Calculated properties

ion-pair production in the gas phase (e + WOF2 → WF2⁺ + O⁻ + e)
functional: B2GP-PLYP-D3(BJ)//ωB97X-D3(BJ)
remark: not checked against measurements
0 K thermochemical threshold energy: 14.81 eV

the reaction AlH(CH3)2Cl* + Ti(CH3)Cl2* → Ti(CH3)2Cl2* + AlH(CH3)Cl* on Al-terminated Al3Ti(110)
functional: rev-vdW-DF2
remark: this method missed its lab check
activation barrier with respect to the separately adsorbed reactants: 0.52 eV

gaseous SiF3(OiPr)⁺, doublet, cation of: trifluoro(isopropoxy)silane
functional: ωB97X-D3(BJ)
maximum Hirshfeld Nα − Nβ on one F atom: 0.01
Hirshfeld spin population on the isopropoxide ligand: 0.97

the reaction C2H2* → 2 CH* on Cu(111)
functional: optB88-vdW//rev-vdW-DF2
remark: the same calculation in rev-vdW-DF2 missed its lab check; the saddle has no imaginary mode on a rigid slab
forward barrier Ea,fwd, referenced to the adsorbed reactant: 2.07 eV
transition-state energy referenced to the vapour-phase reactant: 0.74 eV

cleavage by aqueous HCl of the Ti–N bond in a Ti(OH)3-NHTi(OH)3 cluster modeling the oxidized surface of titanium nitride, 3 further explicit waters, etchant at 1 mol/L, its parts already together, a path on which the metal first binds the new group
functional: r²SCAN-D4/SMD//B3LYP-D4
remark: this method missed its lab check; the metal has fewer neighbors than in many solids, so may react far more easily than its film; the metal may hold too few waters; ωB97M-V's barriers on metals are below measured ones; forms with a further bridge, which can be much lower, were left out
ΔG‡ at 25 °C (maximum rise in G from the reactants or any prior minimum): 11.6 kJ mol⁻¹
log10 of the pseudo-first-order Eyring rate constant per bond in s⁻¹ at 25 °C and 1 mol/L preassociated etchant: 10.8

an O vacancy near the interface of amorphous HfO2 on monolayer MoS2, 3.1 Å into the amorphous HfO2 from interface 1, at a site bonded to 3 Hf, Fermi level at the VBM of monolayer MoS2, against O2 molecules
functional: HSE06+D3(BJ)
remark: one site in one model; a lower structure may be missing; not checked against measurements
defect formation energy in charge state +2: 1.20 eV

bare TiN (100) substrate, O atom (bonded to C, and to Ti of the surface; accepting an H bond from O) of intact adsorbed hexafluoroacetylacetone (enol), coverage 0.86 per nm²
functional: r²SCAN on r²SCAN+rVV10 geometries
remark: at best metastable, as a reacted form is lower
Bader atomic charge q(O) in the electronic ground state: -1.22 e
Bader charge of O with the core hole (hole charge included): -0.74 e
Bader electrons gained by the adsorbate upon core-hole creation (overestimates the charge transfer): 0.49

Sn-doped SiGe (F-43m, 8.7×10²⁰ cm⁻³, 3.7% of Si sites substituted), ordered alloy, periodic array of neutral dopants, at the undoped r2SCAN lattice, no spin-orbit coupling
functional: LAK on r²SCAN geometries
remark: not checked against measurements
free carriers per dopant in the host bands: 0.00

amorphous In-Ga-Zn oxide (In:Ga:Zn = 1:1:2), Ga atom (bonded to 5 O; to 4 O without the defect; 3.80 Å from the defect) at an O vacancy (charge 0; the missing O was bonded to 2 Ga and 1 Zn; nearest metals Ga at 1.5 Å, Ga at 1.8 Å, Ga at 3.2 Å, Zn at 3.3 Å and Zn at 3.4 Å)
functional: r2SCAN
remark: not checked against measurements; a learned potential made the glass; includes a lasting rearrangement of the glass; with the core hole its sign may differ
initial-state Ga 1s core-level binding energy shift relative to the Ga average in the defect-free film: 0.33 eV
Ga 1s binding energy shift without final-state effects, relative to the same atom in the absence of the defect: 0.04 eV

monoclinic ZrO2 (space group P21/c, no. 14), Na-on-Zr substitution
functional: HSE06
closest sodium–oxygen distance, charge state -3: 2.20 angstrom
distance of the Na atom from the lattice site, charge -3: 0.07 angstrom

a-HfO2 slab with 6.7 surface OH per nm², reaction O-H* + HfCp2Cl2 → O-Hf(C5H5)2Cl* + HCl (HfCp2Cl2 = dichlorobis(cyclopentadienyl)hafnium) at a full inhibitor layer of bis(dimethylamino)dimethylsilane (bound by SiMe2(NMe2)2 + H* → SiC4H12N* + C2H7N; 1.7 per nm²), less one molecule per cell,, 1.19 nm² cell, gas at 10 Pa
functional: transition-state theory on ωB97M-V//r²SCAN+rVV10
remark: not checked against measurements; from a constrained structure, not a true saddle; one patch of a glass that a learned potential made; with estimated vibrations
lg(r_net / s⁻¹) per site, competing pathways excluded, T = 150 °C: -4.5
lg(r_net / s⁻¹) per site, competing pathways excluded, T = 250 °C: -1.8
lg(r_net / s⁻¹) per site, competing pathways excluded, T = 350 °C: -1.4

quartz (SiO2) (space group P3221, no. 154), H-Ge pair (H_{i}–Ge_{Si}), charge 0, spin 1/2, about C1 symmetry, nucleus: O with 1 Si at 1.62 Å and 1 Ge at 1.76 Å, 1.76 Å from the atom with the most spin
functional: r²SCAN on HSE06 geometries
remark: this charge is never the stable one; in a test radical the isotropic part was over 25% off the all-electron value
Fermi contact hyperfine coupling a_iso of ¹⁷O: -58.1 MHz
¹⁷O dipolar hyperfine coupling T (A∥ = a_iso + 2T): -21.9 MHz

a single Ir adatom at an A step (with a square microfacet) of Ru(0001)
functional: transition-state theory on r²SCAN+rVV10 with PBEsol's prefactor
remark: this method missed its lab check on barriers; the slab's magnetism may be an artefact
hop frequency per pathway on the terrace at 25 °C: 93 s⁻¹
hop frequency per pathway on the terrace at 100 °C: 12000 s⁻¹
hop frequency per pathway on the terrace at 250 °C: 3e+06 s⁻¹
hop frequency per pathway on the terrace at 400 °C: 6.3e+07 s⁻¹

the gas-phase dissociative electron attachment e⁻ + InMe2(CH2SiMe3) → InMe(CH2SiMe3)⁻ + CH3
functional: ωB97M-V//ωB97X-D3(BJ)
remark: not checked against measurements
0 K thermochemical threshold energy: 1.28 eV

GaN (hexagonal, P63mc) with 6.25% Si occupancy on the N site (2.7×10²¹ cm⁻³), periodic array of neutral dopants, at the undoped r2SCAN lattice, no spin-orbit coupling
functional: r2SCAN
remark: not checked against measurements
doping-induced conduction band edge shift (aligned at the host cores): 0.113 eV
spectral weight retained by the conduction band edge: 83 %
Si character at the bottom of the conduction band: 0.9 %
CBM spin splitting (minority − majority): 0.021 eV

amorphous InGaZnO4, O atom (neighbours Zn at 1.92 Å (which has 4 O), Zn at 2.05 Å (5 O), In at 2.10 Å (4 O), In at 2.36 Å (6 O); 2.94 Å from the defect) at an O vacancy (charge +1; the missing O was bonded to 2 In, 1 Ga and 1 Zn; nearest metals Zn at 2.2 Å, In at 2.2 Å, In at 2.4 Å, Ga at 2.8 Å and Zn at 3.2 Å)
functional: r2SCAN
remark: a learned potential made the glass; it may ionize in a larger cell; this form is never the stable one in HSE06
s-orbital spin population in the atom's PAW sphere: 0.007 electrons
p contribution to the atom's net spin in its projector augmented-wave (PAW) sphere: 0.059 electrons

hydroxylated wurtzite ZnO(0001), with 5.6 bridging OH per nm², after adsorbing 1.8 HF per nm², 1.08 nm² cell
functional: r²SCAN+rVV10
remark: a rebuilt layer, which a real surface needn't reach; from a provisional projection; the polar slab has an unscreened field
mean ICOHP in the starting surface of the zinc–oxygen back bonds that remain intact, surface Zn subsequently bonded to 1 added F: -1.95 eV
post-modification mean ICOHP of surviving back bonds to O at surface Zn bonded to 1 added F: -2.04 eV

initially bare CoSi2(111), ending in a Si-Co-Si trilayer, after adsorbing 16.4 H per nm², reaction 1/2 H2(g) → H(surface), 1.10 nm² cell
functional: RPBE//r²SCAN+rVV10
remark: not checked against measurements
mean energy change of the reaction on going from zero to this coverage: -0.12 eV
average reaction energy from 12.8 per nm² to this coverage: 0.19 eV

4H-SiC, vacancy-Mg pair (V_{C}–Mg_{Si}), on the hexagonal site of Si and the quasi-cubic site of C, net spin 1 μB at charge +1 and 0 μB at charge 0
functional: r2SCAN
mass-weighted lattice relaxation ΔQ between the +1 and 0 charge states: 0.75 amu^½ Å
maximum atomic displacement between charge states +1 and 0: 0.07 angstrom

β-Si3N4, H-B pair (H_{i}–B_{Si}), net spin 0 μB at charge 0 and 1 μB at charge -1, in a metastable form at charge 0
functional: HISS
remark: one charge is never the lowest (negative U); this method missed its lab check
acceptor level (0/-) above Ev: 5.34 eV
acceptor level (0/-) below Ec: 1.28 eV

one Ir atom adsorbed on 4% biaxially tensile-strained free-standing monolayer h-BN with a single B vacancy
functional: RPBE on r²SCAN+rVV10 geometries
remark: not checked against measurements; leaving the opening costs more
trans-sheet penetration energy barrier measured from the as-landed position: 1.30 eV

Si3N4 film on the Si(001) substrate, N atom (bonded to 4 Si at 1.78 to 1.98 Å; 3.0 Å from the defect's centre; 1.8 Å into the amorphous Si3N4 from the interface) at an N vacancy (charge 0; spin moment 1 μB; 3.3 Å into the amorphous Si3N4 from the interface) in a stack
functional: r²SCAN ΔSCF on HSE06 geometries
remark: atoms' shifts narrowly missed their lab check; one small model of the interface; the mean of any spin-split line
N 1s chemical shift relative to the same atom in the absence of the defect: -0.12 eV

reaction Al(CH3CH(CH2)CH3)2(CH3)* → Al(CH3CH(CH2)CH3)2* + CH3* on Al-terminated Al3Ta(110)
functional: harmonic transition-state theory on RPBE//rev-vdW-DF2
log10 of the reverse rate constant in s⁻¹ at 300 °C, per site at unit coverages: 8.0
reactive sticking coefficient at 300 °C (log10): -11.1

Al(iPr-amd)(CH3)2 on the Al/Ni-terminated NiAl(110) surface, iPr-amd: N,N'-diisopropylacetamidinate
functional: r²SCAN+rVV10//rev-vdW-DF2
remark: the same calculation in rev-vdW-DF2 missed its lab check
energy of adsorption (negative = exothermic): -0.87 eV
energy of formation from Al(s), CH4(g), NH3(g) and H2(g): 6.78 eV